Calculated properties

compound, space group, method, remark, ratio of the best direction's lattice thermal conductivity to the worst's at 300 K by the Boltzmann equation in r2SCAN, lattice thermal conductivity in its worst direction at 300 K by the Boltzmann equation in r2SCAN [W/(m K)], mean lattice thermal conductivity in r2SCAN with dispersion forces at 300 K [W/(m K)]
trigonal Ti2MnS6, P-3m1, Boltzmann equation in r2SCAN+rVV10, without scattering by spins, 14.13, 1.47, 14.33